Calculated properties

Formula  Symmetry  Case  Theory  Remark  Result
fluorinated monoclinic HfO2(001), 7.6 nm⁻² bridging F, then 0.9 nm⁻² O swapped for 2 F each  -  recoil ejection of HfF3 from the surface, HfF3 (bridging ligands included) given a 23.94 eV kick normal to and out of the surface, 4 Hf-O and 3 F-Hf bonds to the surface, Hf lying 2.30 Å below the top atom, 1.06 nm² lateral cell, 0 K, one MD run, desorbing fragment = kicked atoms with retained ligands, minus any fragments that broke loose  r²SCAN molecular dynamics  may be off, as the trajectory didn't conserve energy well  kinetic energy associated with the fragment's normal velocity at 276.93 fs 2.52 eV
Hdmap adsorbed on Al/Cu-terminated η2-CuAl(001) (axes b < c < a)  -  Hdmap: 1-dimethylamino-2-propanol  r²SCAN+rVV10//rev-vdW-DF2  the same calculation in rev-vdW-DF2 missed its lab check on binding energies  harmonic free energy of adsorption at 10 Pa and 200 °C -0.23 eV; harmonic free energy of adsorption at 10 Pa and 300 °C 0.06 eV; harmonic free energy of adsorption at 10 Pa and 400 °C 0.34 eV
GaAs  F-43m  Ti on Ga's site at the Ga core of the Lomer edge dislocation, Burgers vector 1/2⟨110⟩, line along ⟨110⟩, glide plane (001), core structure: 5/7 ring, one defect per 16.0 Å of line  r2SCAN  the crystal between the cell's cores is strongly sheared  distance between Ti and its closest neighboring atom at the core, charge 0 2.52 Å; Löwdin atomic charge of Ti at the dislocation core (defect charge state 0) 0.94 e; Hirshfeld μ(Ti), core site, charge state 0 0.95 μB; lowest-energy site to core center distance (q = 0) 2.7 Å; excess Voronoi volume, in the undecorated dislocation core, of the lowest-energy site for defect charge 0 10.4 %
Sb_4 cluster on α-cristobalite SiO2(101) (2.4 OSiMe3/nm², 2.4 OH/nm²)  -  lowest-energy structure found, unreacted with the surface  rev-vdW-DF2  the same calculation in r2SCAN+rVV10 missed its lab check; an atom lies within the surface; may include a change of the surface itself; includes the cost of raising sunken adatoms to the surface  energy released per atom when isolated adatoms aggregate into the cluster (positive if exothermic) 2.28 eV
amorphous In-Ga-Zn oxide (In:Ga:Zn = 3:1:2)  -  In atom (bonded to 6 O; 3.79 Å from the defect) at interstitial H (charge -1; as H on metal; nearest metals Zn at 1.7 Å, In at 1.8 Å, In at 2.8 Å, In at 2.8 Å and Ga at 3.4 Å)  LAK on r²SCAN geometries  such values missed their lab check, which had only other elements; a learned potential made the glass; usually not the lowest form at this charge  ¹¹⁵In C_Q 209 MHz
ZnO  P63mc  wurtzite structure, under a constant hydrostatic pressure of 4 GPa, in shear on (0001) along [1-100], other stresses relaxed, stress and strain counted from the hydrostatic state  r2SCAN  -  d(Zn–O) of the most stretched bond at shear strain γ = 17.5% 1.974 Å; d(Zn–O) of the most stretched bond at shear strain γ = 21% 1.980 Å; d(Zn–O) of the most stretched bond at shear strain γ = 24.5% 1.990 Å; d(Zn–O) of the most stretched bond at shear strain γ = 28% 2.003 Å; d(Zn–O) of the most stretched bond at shear strain γ = 31.5% 2.023 Å; d(Zn–O) of the most stretched bond at shear strain γ = 35% 2.051 Å
amorphous In-Ga-Zn oxide (In:Ga:Zn = 2:1:1)  -  H atom (neighbours In at 2.01 Å (which has 5 O), In at 2.25 Å (4 O), In at 2.28 Å (4 O); nearest O at 2.65 and 2.74 Å) at an O vacancy holding one H (charge 0; as H on metal; the missing O was bonded to 3 In and 1 Zn; nearest metals In at 2.0 Å, In at 2.1 Å, In at 2.4 Å, Zn at 2.5 Å and Zn at 3.5 Å)  HSE06 on r²SCAN geometries  a learned potential made the glass; it may ionize in a larger cell; this form is never the stable one in HSE06  s-projected atomic spin population (PAW sphere) 0.042 electrons
bixbyite In2O3  -  Se_{O} defect, M_tot = 0 μ_B at q = +2, M_tot = 1 μ_B at q = +1  DD-r²SCAN  one charge is never the lowest (negative U)  (+2/+1) defect level above the top of the valence band 2.39 eV; (+2/+1) defect level below the bottom of the conduction band 1.13 eV
SiCl4 adsorbed on Si-terminated C54-TiSi2(111) precovered with 8.8 CH3 per nm²  -  1.36 nm² cell  optB88-vdW//rev-vdW-DF2  the same calculation in rev-vdW-DF2 missed its lab check on clean surfaces; the surface itself rearranges; may include a further rebuilding of the surface  adsorption energy, with more negative values meaning stronger binding -0.49 eV; change in E_ads with respect to the pristine surface (positive = less strongly bound) 0.00 eV
Re atom inserted into amorphous Ru72B28  -  starting positions at the largest voids, after relaxation, mean over sites  r2SCAN  not checked against measurements; a learned potential made the glass  heat of solution relative to bulk Re 0.89 eV; E_sol at the saddle point of the easiest hop, referenced to bulk Re 2.70 eV
gas-phase dissociation ZnEt2(NH3) → ZnEt2 + NH3  -  -  CCSD(T)//ωB97X-D3(BJ)  not checked against measurements  bond strength (BDE, 0 K) 0.34 eV
AlN (aluminum nitride)  -  K_{Al} defect, M_tot = 1 μ_B at q = -1, M_tot = 0 μ_B at q = -2  r2SCAN  such barriers missed their lab check, and real ones can be far lower  classical barrier to electron trapping by the defect in charge state -1, from configuration-coordinate curves 1.60 eV
substitutional antimony on an tungsten site in a-Ta40W35Si25  -  averaged over sites  PBEsol on r²SCAN geometries  not checked against measurements; a learned potential made the glass; only 2 sites gave a value  energy of substitution with Sb and W chemical potentials taken from the bulk elements 1.31 eV
regular Si atom (as a self-trapping site) near the interface of HfO2/SiO2 on Si(110)  -  1.6 Å into the amorphous SiO2 from interface 3, the second interface of SiO2 with HfO2, at a site bonded to 4 O, Fermi level at the VBM of Si  r2SCAN  one site in one model; not checked against measurements  charge-state 0 formation energy measured from the as-built neutral site 0.00 eV
amorphous phase of ZrSiO4  -  one Kr atom, bottleneck of one cell, d(center–nearest atom) = 1.65 Å in the unperturbed host, guest–host d_min = 2.58 Å for Kr···O  r²SCAN on r²SCAN+rVV10 geometries  not checked against measurements; a learned potential made the glass; bonds of the glass change; what the saddle joins is unconfirmed  Ea for permeation (highest transition state on the easiest route through the glass vs. the free gas) 4.04 eV; migration barrier from the lowest-energy site to the highest saddle point on the most favorable path through the glass 3.73 eV
CHCHCHCHCCHCH* → CHCHCCHCH* + C2H2* on Rh(100)  -  -  harmonic transition-state theory on rev-vdW-DF2  this method missed its lab check on barriers  log10 of the forward rate constant in s⁻¹ at 200 °C 4.9; log10 of the forward rate constant in s⁻¹ at 300 °C 6.5; log10 of the forward rate constant in s⁻¹ at 400 °C 7.5; base-10 logarithm of the per-site reverse rate constant in s⁻¹ at 300 °C and unit coverages 1.5
clean Ru(0001)  -  band of the rock of CH3 bonded to N (the 2nd highest in wavenumber of 3 such; one mode per cell) at the reacting site before the step SiMe3* → SiMe2* + Me* (earlier: SiMe3(NMe2) dissociates at its bond to NMe2), 1.0 nm² supercell  rev-vdW-DF2  such values missed their lab check in r2SCAN+rVV10  ν̃_harm 1083 1/cm
p(2×2)-O/Pt(111) (0.25 ML, fcc hollow)  -  C atom (in C8H10O2Ru; bonded to 3 H and C; one of 2 alike) of the adsorbed product of the step Ru(dmbd)(CO)3 → Ru(dmbd)(CO)2* + CO* (dmbd = 2,3-dimethylbutadiene), adsorbate coverage of 0.94 per nm²  r²SCAN on r²SCAN+rVV10 geometries  the program warned about the relaxation's electronic state; the product may have lower forms  initial-state Bader charge of C (no core hole) 0.00 e; Bader charge on C in the core-hole state, including the charge of the hole -1.11 e; core-hole-induced increase in the adsorbate's Bader electron count (overestimates CT) 0.59; highest minus lowest initial-state C 1s core-level shift (CLS) among like atoms 0.13 eV
monoclinic HfO2 (P21/c) alloyed with Mg and Nb at 3.12% and 6.25% of the metal sites, respectively  -  fully relaxed, single Hf29Nb2MgO64 SQS  r2SCAN  not checked against measurements  calculated bandgap energy (counting any defect levels) 3.40 eV
clean amorphous Al2O3  -  surface O atom (bonded to 2 Al, and to W of the adsorbate; 0.1 Å below the adsorbate-free surface's top heavy atom) beside reacted WF6 (split into F5W (on Al and O) and F (on Al)), adsorbate coverage of 0.90 per nm²  PBEsol ΔSCF on r²SCAN+rVV10 geometries  its lab check passed, but had no case like this; one small patch, and a learned potential made the glass; other products may be lower  binding energy Eb of the oxygen 1s level with respect to the vacuum level of the surface without adsorbates (calibrated to one measured line) 538.00 eV; binding energy offset of the oxygen 1s photoemission peak from the substrate's own peak 1.12 eV
gas-phase ligand exchange Nb(N(CH3)2)5 + BH3 → NbH(N(CH3)2)4 + BH2N(CH3)2  -  -  r²SCAN-D4//ωB97X-D3(BJ)  not checked against measurements  singlet TS enthalpy at 298 K with respect to the isolated reactants (step 2 of 2) -119.6 kJ/mol
gas-phase formation of Mo(OOH)F4 and HF from MoF5 and H2O2 by protonolysis  -  -  ωB97X-D3(BJ)  -  Mo-O distance (new bond, first product) 1.92 Å; Mayer bond order between the newly bonded Mo and O atoms in the first product 1.29; partial atomic charge (Hirshfeld) on Mo in product 1 0.98 e; H-F distance (new bond, second product) 0.93 Å; Mayer bond order of the new H-F bond in the second product 0.97
P63mc phase of ZnO incorporating 1.2×10²¹ P atoms per cm³ in place of 2.78% of its Zn atoms  -  periodic array of neutral dopants, at the undoped r2SCAN lattice, site symmetry m  r2SCAN  the same calculation in HSE06 missed its lab check; another form is close in energy, and other methods may prefer it  spin-orbit correction to the optical effective mass m*_opt in a rigid-band model of the pristine host at equal electron density 0.0 %
amorphous phase of MgAl2O4  -  one He atom, at one cell's bottleneck, in a ring of 4 Al and 4 O atoms, centred 1.67 Å from the nearest atom of the undisturbed glass, closest contact He to Al 2.00 Å  r²SCAN+rVV10  a learned potential made the glass; bonds of the glass change  jump length across the barrier 4.2 Å; largest net host-atom displacement for the hop across the barrier 0.2 Å; ETS − E(shallower site) for that single hop at coarser settings 0.91 eV; activation energy for that single hop out of the deeper well (coarser computational settings) 0.95 eV